Lu-doped layered hexagonal GaN (33.3% of cation sites, layers held flat), no applied stress, one SQS realization with cell contents Ga32Lu16N48 by r2SCAN meta-GGA (remark: not checked against measurements) -> lattice constant a 3.510 Å, lattice constant c 4.714 Å
Si-site P at the coincidence heterointerface of CoSi2(111) (Si termination) with Ti(0001), 0.86 nm² of interface per solute atom, supercell with 7:12 surface cells, rotation angle 10.9°, in-plane strains in Ti of -2.2% and -2.2% by RPBE (remark: the same calculation in r2SCAN missed its lab check; an idealized interface, with no sites tried inside the Ti; the partner has distorted; the fracture surfaces are metastable; the interface was relaxed in a higher electronic state; the conductor would break within itself first) -> Rice-Wang change in the work of separation per solute atom (negative if embrittling) (solute on the CoSi2 fracture surface) -0.22 eV